Simulation summary

According to r2SCAN+rVV10, corrected for spin-orbit coupling, ZrTe3O8 (Ia-3) has an E_form of -1.79 eV atom⁻¹.

At the PBE+U level, 6H-B phase of Ba3NiSb2O9 shows a m_spin(Ni) of 1.69 μ_B.